compound & symmetry & system & functional & calculated electronic band gap [eV] \\
\hline
(0 1 0) Cs$_2$PdSb$_2$ surface & Cmcm & slab thickness = 7.5 Å & HISS & 1.47 \\
(1 1 0) Cs$_2$TaBr$_6$ surface & Fm$\bar{3}$m & slab thickness = 15.1 Å & HSE12s & 0.00 \\
Pd4Au5 & - & (001) film, about 12 Å thick ({100} on the underlying cubic axes) & hybrid DFT (HSE06) & 0.00 \\
(1 1 0) CaYAuSn surface & F$\bar{4}$3m & slab thickness = 10.3 Å & DFT (PBEsol) & 0.00 \\
BaCaAg$_2$TeSF$_2$ & Imm2 & - & hybrid DFT (HSE06) & 2.15 \\
(1 0 0) CdZnS$_2$ surface & P$\bar{4}$m2 & slab thickness = 13.8 Å & hybrid DFT (HSE06) & 2.74 \\
LaY$_3$Ru$_4$Pb$_4$Si$_4$ & Cm & - & hybrid DFT (HSE06) & 0.00 \\
MoTlOCl$_4$ & C2 & 2D form, 1-layer & r2SCAN+rVV10 & 0.98 \\